Computed values

With LDA+SOC, we obtain for InMoOF2 [P4/mmm] a DOS near E_F (about ±0.2 eV) of 0.595 states/eV per atom.

Calculations on GaIn5Te8 [I-4] (+3% uniaxial strain along [001]) with r²SCAN yield an average transverse strain of -0.927 %.